DFT results

Crystal & Space group & Functional & Remark & Highest optical phonon frequency at Γ [cm⁻¹] \\
\hline
V3Mo2Rh & P4/mmm & PBEsol & without LO-TO splitting & 301 \\
ordered Mg₀.₂Hg₀.₈Se₀.₂Te₀.₈ & No. 44 & PET-MAD-S 1.6 (machine-learned potential) & without LO-TO splitting & 263 \\
Ti3AlO & Cmcm & SevenNet-l3i5 (machine-learned potential) & without LO-TO splitting & 433 \\
TiW₈ & No. 139 & EAM (force field) & without LO-TO splitting & 284 \\
Ca₂SCl₂ & No. 166 & rev-vdW-DF2 & without LO-TO splitting & 291 \\
Mn₅ZnGa₄ & No. 123 & PBEsol & without LO-TO splitting & 274 \\
YTi₂Ir₂ & No. 139 & PBEsol & without LO-TO splitting & 305 \\
Sn3Pt2S10 & C2/m & rVV10 & without LO-TO splitting & 327 \\
MgPb₃S₃Se & No. 8 & PBEsol & without LO-TO splitting & 237 \\
Na₂MgSnSe₄ & No. 82 & r2SCAN & without LO-TO splitting & 296 \\
RhNi₅Cu₆ & No. 10 & SevenNet-l3i5 (machine-learned potential) & without LO-TO splitting & 263 \\
V₄Ru₄Ir₅ & No. 87 & PBEsol & without LO-TO splitting & 274 \\
Cs₅AgBr₄ & No. 139 & PET-OMat-S (machine-learned potential) & without LO-TO splitting & 85 \\
SrAg₂Al₂ & No. 139 & MACE-MPA-0 (machine-learned potential) & without LO-TO splitting & 238 \\
AuInBi & No. 156 & r2SCAN & without LO-TO splitting & 127 \\
Sr₂TeBr₂ & No. 166 & SevenNet-l3i5+D3(BJ) (machine-learned potential) & without LO-TO splitting & 147 \\